At the PBEsol+DMFT level, Sr2CuO3 [Immm] (+2.4% biaxial strain in the (001) plane) shows a largest lasting magnetic moment of any d shell in the paramagnetic regime of 0.109 μ_B, a largest equal-time local magnetic moment of any d shell of 0.750 μ_B and a ratio of the quasiparticle effective mass to the band mass of 1.480.
At the hybrid DFT (HSE06) level, orthorhombic Sr2CdSb2 [Cmc2_1, orthorhombic] (uniaxial strain ∥ [001]: -1%) shows a mean atomic volume of 33.9 Å³ per atom.